When a Mg–B defect pair (MgSi–BSi) in quartz (silicon dioxide) [P3₂21] (charge 0, spin 1/2, about C1 symmetry, nucleus: O with 1 O at 1.33 Å and 1 Mg at 2.12 Å, part of the defect and with the most spin) is calculated with HSE, the isotropic part of the ¹⁷O hyperfine tensor is -51.2 MHz, the oxygen-17 anisotropic hyperfine constant b, defined by A∥ = a + 2b is -112 MHz, the electric quadrupole interaction constant eQV_zz/h of O-17 is 17.7 MHz, the η_Q is 0.67, the ∫(ρ↑ − ρ↓) dV over the atom's Voronoi cell is 0.651 electrons and the s-projected spin magnetization within the atom's PAW sphere is 0.011 electrons.

When a vacancy–Al defect pair (VO–AlHf) in ordered Hf₀.₅Zr₀.₅O₂ [Pc] (polar orthorhombic phase, Hf and Zr in alternate (001) planes, charge +2, spin 1/2, on the O site with 2 Hf and 2 Zr at a mean 2.19 Å, about C1 symmetry, nucleus: O with 1 Al at 1.96 Å, 1 Hf at 2.05 Å and 1 Zr at 2.19 Å, 2.39 Å from the atom with the most spin) is calculated with HSE, the isotropic part of the ¹⁷O hyperfine tensor is -36.8 MHz, the oxygen-17 anisotropic hyperfine constant b, defined by A∥ = a + 2b is -29.1 MHz, the electric quadrupole interaction constant eQV_zz/h of O-17 is -2.01 MHz, the η_Q is 0.50, the ∫(ρ↑ − ρ↓) dV over the atom's Voronoi cell is 0.173 electrons and the s-projected spin magnetization within the atom's PAW sphere is 0.006 electrons.

We ran r2SCAN on HSE06 geometries on Ru at an interstitial site (Ruᵢ) in monoclinic hafnium dioxide (charge -1, spin 1/2, about C1 symmetry, nucleus: O with 4 Hf at 2.18 to 2.32 Å and 1 Ru at 2.28 Å, 2.28 Å from the atom with the most spin) (remark: this charge is never the stable one; in a test radical the isotropic part was over 25% off the all-electron value) and found that its isotropic part of the ¹⁷O hyperfine tensor is -79.0 MHz and its oxygen-17 anisotropic hyperfine constant b, defined by A∥ = a + 2b is -12.5 MHz.

We ran HSE on an O–O defect pair (Oᵢ–Oᵢ) in monoclinic zirconium oxide [P2₁/c] (charge +1, spin 1/2, about C1 symmetry, nucleus: O with 3 Zr at 2.06 to 2.14 Å and 1 O at 2.28 Å, 2.28 Å from the atom with the most spin) and found that its isotropic part of the ¹⁷O hyperfine tensor is -23.5 MHz, its oxygen-17 anisotropic hyperfine constant b, defined by A∥ = a + 2b is -18.2 MHz, its electric quadrupole interaction constant eQV_zz/h of O-17 is 1.11 MHz, its η_Q is 0.27, its ∫(ρ↑ − ρ↓) dV over the atom's Voronoi cell is 0.104 electrons and its s-projected spin magnetization within the atom's PAW sphere is 0.004 electrons.

When an Y atom occupying an Al lattice site (YAl) in α-aluminium oxide (charge +1, spin 1/2, about C1 symmetry, nucleus: O with 4 Al at 1.84 to 1.98 Å, 2.71 Å from the atom with the most spin) is calculated with r2SCAN on HSE06 geometries (remark: in a test radical the isotropic part was over 25% off the all-electron value), the isotropic part of the ¹⁷O hyperfine tensor is -4.63 MHz and the oxygen-17 anisotropic hyperfine constant b, defined by A∥ = a + 2b is -6.18 MHz.

When a vanadium atom occupying a Zn lattice site in wurtzite zinc(II) oxide [P6₃mc] (charge +2, spin 1/2, about Cs symmetry, nucleus: O with 1 V at 1.82 Å and 3 Zn at 2.10 Å, 1.82 Å from the atom with the most spin) is calculated with DD-PBE0 on HSE06 geometries, the isotropic part of the ¹⁷O hyperfine tensor is 2.34 MHz, the oxygen-17 anisotropic hyperfine constant b, defined by A∥ = a + 2b is -6.80 MHz, the electric quadrupole interaction constant eQV_zz/h of O-17 is 1.38 MHz and the ∫(ρ↑ − ρ↓) dV over the atom's Voronoi cell is 0.017 electrons.